When Co₂Fe₃Ni₂Pt₇ [P4/mmm, #123] is calculated with PBEsol, the a is 2.676 Å and the lattice constant c is 25.62 Å.

When Sc substituting for Hf in CaY2HfP4 [P2/m] (1 in 4) is calculated with r2SCAN, the a is 6.812 Å, the b-axis length is 3.950 Å, the lattice constant c is 6.889 Å, the mean distance between the dopant and its 6 nearest neighbours is 2.757 Å and the relative change in volume per atom is 0.652 %.

When lead incorporated on the molybdenum sublattice (PbMo) (site 2 of 2) in molybdenum mononitride [P6₃/mmc, #194] (on 1 of 16 sublattice sites) is calculated with PBEsol, the a is 2.860 Å, the lattice constant c is 11.42 Å, the mean distance between the dopant and its 6 nearest neighbours is 2.364 Å and the relative change in volume per atom is 3.332 %.

We ran r2SCAN on lead incorporated on the antimony sublattice (PbSb) in Cu₄InSb [F4̄3m, #216] (on 1 of 4 sublattice sites) and found that its a is 7.179 Å and its relative change in volume per atom is 0.974 %.

We ran HSE06 on iodine incorporated on the bromine sublattice (IBr) (5-fold site) in Br₄Li₂Mg [Cmmm, #65] (with 3.12% iodine) and found that its a is 7.881 Å, its b-axis length is 11.06 Å, its lattice constant c is 3.877 Å, its mean distance between the dopant and its 5 nearest neighbours is 2.877 Å and its relative change in volume per atom is 1.122 %.

When indium incorporated on the silicon sublattice (InSi) in ditantalum silicide [I4/mcm, #140] (on 1 of 8 sublattice sites) is calculated with r2SCAN, the a is 6.213 Å, the lattice constant c is 5.102 Å, the mean distance between the dopant and its 10 nearest neighbours is 2.717 Å and the relative change in volume per atom is 2.521 %.

When Cu₃MnSc₄ [Pmmm, #47] is calculated with r2SCAN, the a is 3.288 Å, the b-axis length is 4.616 Å, the lattice constant c is 9.307 Å, the calculated density is 5.002 g/cm³, the mean nearest-neighbor separation is 2.797 Å and the average distance from Mn to its 8 nearest neighbors is 2.877 Å.

When a (0001)-oriented film of GeIrZn₂ (thickness: approx. 8 Å, indexing: ordered cell) is calculated with PBEsol, the a is 4.146 Å, the mean nearest-neighbor separation is 2.492 Å and the thickness between the outermost atoms is 6.434 Å.

When Ca substituting for Mn (5-fold site) in Mn3N2 [I4/mmm] (1 in 24) is calculated with PBEsol, the a is 2.858 Å, the lattice constant c is 11.57 Å, the mean distance between the dopant and its 5 nearest neighbours is 2.190 Å and the relative change in volume per atom is 3.191 %.

When Co₂HfP₂ [P3̄m1, #164] is calculated with r2SCAN, the a is 3.649 Å and the lattice constant c is 5.931 Å.

We ran HSE06 on CdSeTeZn [R3m, #160] and found that its a is 4.323 Å and its lattice constant c is 21.52 Å.

We ran r2SCAN+D3(BJ) on chlorine incorporated on the selenium sublattice (ClSe) (site 1 of 2) in 3R-niobium diselenide (on 1 of 32 sublattice sites) and found that its a is 3.456 Å, its lattice constant c is 19.18 Å, its mean distance between the dopant and its 3 nearest neighbours is 2.595 Å and its relative change in volume per atom is 0.092 %.

We ran r2SCAN on magnesium incorporated on the aluminum sublattice (MgAl) in D0c AlPt₃ (with 25% magnesium) and found that its a is 5.517 Å, its lattice constant c is 7.785 Å, its mean distance between the dopant and its 12 nearest neighbours is 2.771 Å and its relative change in volume per atom is 0.401 %.

We ran r2SCAN on Pd₅Sn [Cmmm, #65] and found that its a is 4.063 Å, its b-axis length is 11.42 Å and its lattice constant c is 4.042 Å.

We ran PBEsol on zinc incorporated on the gold sublattice (ZnAu) in AuCr₄GaS₈ [F4̄3m, #216] (on 1 of 4 sublattice sites) (remark: not the ground state) and found that its a is 9.931 Å, its mean distance between the dopant and its 4 nearest neighbours is 2.308 Å and its relative change in volume per atom is -0.543 %.

When Ge₇Si₅ [Pm, #6] is calculated with r2SCAN, the a is 5.559 Å, the b-axis length is 3.939 Å and the lattice constant c is 11.83 Å.